1. Al2Ga3Sb3Se3 (space group Pmm2): DFT-PBEsol mixing energy relative to Al5Sb3Se3 and Ga5Sb3Se3 in the Pmm2 structure 20.49 meV/atom
2. AlGa4Sb3Se3 (space group Pmm2): MS0 (remark: doubtful: it includes the strain energy of another functional's geometry) mixing energy relative to Al5Sb3Se3 and Ga5Sb3Se3 in the Pmm2 structure 29.91 meV/atom